Simulation summary

a shorted capacitor of tetragonal (P4mm) BaTiO3 (001) between RuO2-ended SrRuO3(001) electrodes, 17 cation planes thick, ending in BaO, cubic perovskite SrRuO3 strained to fit the film, abrupt single-domain model, with Sr in place of all the outermost cations at its top interface, polarized away from the top interface, at the interface that the polarization points toward by r2SCAN+rVV10 (remark: not checked against measurements) -> areal density of contacts between barium in the film and ruthenium in the electrode 25.4 per nm², smallest interatomic separation between film-side Ba and electrode-side Ru 3.42 angstrom, mean contact distance d(Ba_film–Ru_electrode) 3.42 angstrom, areal density of contacts between barium in the film and strontium in the electrode 6.4 per nm², smallest interatomic separation between film-side Ba and electrode-side Sr 3.93 angstrom, mean contact distance d(Ba_film–Sr_electrode) 3.93 angstrom